Computed values

## Ca2Rh4InGa3 in P-4m2
r2SCAN results
average Bader charge of Ca: 1.45 e
average Bader charge of Rh: -0.99 e
average Bader charge of In: 0.38 e
average Bader charge of Ga: 0.23 e

## BaInSi in P6_3/mmc
r2SCAN results
average Bader charge of Ba: 1.22 e
average Bader charge of In: -0.27 e
average Bader charge of Si: -0.95 e

## La6Co2Ga in Immm
r2SCAN results
average Bader charge of La: 0.73 e
average Bader charge of Co: -1.44 e
average Bader charge of Ga: -1.53 e

## CaLaAl in P6_3/mmc
r2SCAN results
average Bader charge of Ca: 1.19 e
average Bader charge of La: 0.93 e
average Bader charge of Al: -2.12 e

## Cs3Ge2I7 in I4/mmm
r²SCAN+rVV10 results
average Bader charge of Cs: 0.84 e
average Bader charge of Ge: 0.74 e
average Bader charge of I: -0.57 e

## LaY2Mg2 in Cmcm
r2SCAN results
average Bader charge of La: 0.53 e
average Bader charge of Y: 0.63 e
average Bader charge of Mg: -0.85 e

## YRu2GeSi in I4mm
r2SCAN results
average Bader charge of Y: 1.80 e
average Bader charge of Ru: -0.95 e
average Bader charge of Ge: -0.31 e
average Bader charge of Si: 0.40 e

## Hf3Pd in Cmcm
r2SCAN results
average Bader charge of Hf: 0.66 e
average Bader charge of Pd: -1.98 e

## PdTeICl in P-1
r²SCAN+rVV10 results
average Bader charge of Pd: -0.04 e
average Bader charge of Te: 0.68 e
average Bader charge of I: -0.14 e
average Bader charge of Cl: -0.51 e

## Ba3Ag3Ga in C2/m
r2SCAN results
average Bader charge of Ba: 1.13 e
average Bader charge of Ag: -0.98 e
average Bader charge of Ga: -0.44 e

## BaMgAlSi2 in I-4m2
r2SCAN results
average Bader charge of Ba: 1.16 e
average Bader charge of Mg: 1.55 e
average Bader charge of Al: 1.16 e
average Bader charge of Si: -1.93 e

## Sr2Pd12Sb7 in P-3
r2SCAN results
average Bader charge of Sr: 1.42 e
average Bader charge of Pd: -0.38 e
average Bader charge of Sb: 0.25 e

## YMg3Pt2 in Pmc2_1
r2SCAN results
average Bader charge of Y: 1.70 e
average Bader charge of Mg: 1.51 e
average Bader charge of Pt: -3.12 e

## Sr3Ca6Mg in P2_1/m
r2SCAN results
average Bader charge of Sr: 0.80 e
average Bader charge of Ca: 0.07 e
average Bader charge of Mg: -2.84 e

## InCrTe3 in P2_1/m
r²SCAN+rVV10 results
average Bader charge of In: 0.83 e
average Bader charge of Cr: 1.02 e
average Bader charge of Te: -0.62 e

## La3MgAl in Cmcm
r2SCAN results
average Bader charge of La: 0.64 e
average Bader charge of Mg: -0.22 e
average Bader charge of Al: -1.71 e

## W5Mo4Cr in P4/mmm
r2SCAN results
average Bader charge of W: -0.09 e
average Bader charge of Mo: 0.05 e
average Bader charge of Cr: 0.28 e

## Sc5Co2Rh in I4/mcm
r2SCAN results
average Bader charge of Sc: 1.38 e
average Bader charge of Co: -1.93 e
average Bader charge of Rh: -3.03 e

## Rb2K2Au2O in Immm
r2SCAN results
average Bader charge of Rb: 0.77 e
average Bader charge of K: 0.79 e
average Bader charge of Au: -0.82 e
average Bader charge of O: -1.46 e

## In2CrF6 in P-1
r²SCAN+U results
average Bader charge of In: 1.55 e
average Bader charge of Cr: 1.61 e
average Bader charge of F: -0.79 e

## chalcopyrite ZnSiAs2
r2SCAN results
average Bader charge of Zn: 0.59 e
average Bader charge of Si: 1.32 e
average Bader charge of As: -0.96 e

## Sr2Au6ZnSi in R-3m
r2SCAN results
average Bader charge of Sr: 1.50 e
average Bader charge of Au: -0.79 e
average Bader charge of Zn: 0.46 e
average Bader charge of Si: 1.27 e

## C9H12ClN in P-1
r²SCAN+rVV10 results
average Bader charge of C: 0.10 e
average Bader charge of H: 0.10 e
average Bader charge of N: -1.32 e
average Bader charge of Cl: -0.79 e

## Ba2YCoO5 in P21
r²SCAN+U results
average Bader charge of Ba: 1.55 e
average Bader charge of Y: 2.16 e
average Bader charge of Co: 1.52 e
average Bader charge of O: -1.36 e